Simulation summary

Experimentally, CdS (P63mc) has an electron affinity of 4.5 eV. At the GAM level, the (11-20) surface of CdS in R3m (8.2 Å film) shows an E_vac − E_CBM of 4.08 eV. At the hybrid DFT (HSE06) level, the (100) surface of Ba2SnBi2 in Cmc21 (9.4 Å film) shows an E_vac − E_CBM of 2.38 eV. According to rVV10, a freestanding sheet of WMoS2Te2 in P2/m, #10 (3-layer) (remark: doubtful) has an E_vac − E_CBM of 3.61 eV. At the vdW-DF-cx level, a sheet of ThSe2Cl2 in C2/m (1 layer) shows an E_vac − E_CBM of 4.07 eV. According to DFT-PBEsol, the (110) surface of RbAlO2 in I-42d (7.9 Å film) has an E_vac − E_CBM of 1.84 eV. According to hybrid DFT (HSE06), the (0 1 0) surface of BaPb4Se5 in Immm, #71 (9.3 Å thick) has an E_vac − E_CBM of 3.07 eV. According to DFT (LDA), a freestanding sheet of CaGe2As2 in R-3m, #166 (thickness 1 layer) has an E_vac − E_CBM of 3.92 eV. According to TPSS, the (0 0 1) surface of Ge2Si in P21, #4 (11.7 Å thick hydrogen-passivated film) has an E_vac − E_CBM of 3.64 eV.